Computed values

TiV$_3$Co$_2$Pd$_2$Si$_4$ (Pm, No. 6); DFT (LDA) (remark: doubtful: it includes the strain energy of another functional's geometry); mixing enthalpy with respect to Pm TiV$_3$Co$_4$Si$_4$ and Pm TiV$_3$Pd$_4$Si$_4$: 8.943 meV per atom